When Pb2Pd3Ge (R-3m) is calculated with AM05, the density of states within about 0.2 eV of the Fermi level is 0.505 states/eV per atom.

We ran PBEsol on δ′-NbN (P63/mmc) (-0.5% biaxial strain in the (0001) plane) and found that its density of states within about 0.2 eV of the Fermi level is 0.196 states/eV per atom, its mean Fermi velocity is 4.713 10⁵ m/s, its energy relative to the unstrained cell is 1.326 meV/atom and its mean in-plane stress, positive in tension is -3.793 GPa.

We ran r2SCAN on CaHg2Sb2 (I4/mmm) and found that its density of states within about 0.2 eV of the Fermi level is 0.450 states/eV per atom.

When Sb3InO4Se2 (Amm2) (at 16 GPa) is calculated with r2SCAN+D3(BJ), the density of states within about 0.2 eV of the Fermi level is 0.049 states/eV per atom.

We ran PBE on Ru3Ir (Imm2) and found that its density of states within about 0.2 eV of the Fermi level is 0.838 states/eV per atom and its mean Fermi velocity is 5.778 10⁵ m/s.

When TiRuCoNi (F-43m) is calculated with LDA (VWN), the density of states within about 0.2 eV of the Fermi level is 0.967 states/eV per atom, the mean Fermi velocity is 1.539 10⁵ m/s, the spin polarisation near the Fermi level is -50.24 % and the largest spin moment on one atom is 1.732 μB.

When Ti2TaHfSi4 (Pmmm) (-1% biaxial strain in the (001) plane) is calculated with PBE, the density of states within about 0.2 eV of the Fermi level is 0.560 states/eV per atom, the energy relative to the unstrained cell is 1.473 meV/atom and the mean in-plane stress, positive in tension is -1.478 GPa.

We ran r2SCAN on Y4AgHg2In (R-3m) (+2.25% shear strain between [0001] and [11-20]) and found that its density of states within about 0.2 eV of the Fermi level is 0.743 states/eV per atom, its energy relative to the unstrained cell is 1.167 meV/atom and its shear stress is 0.615 GPa.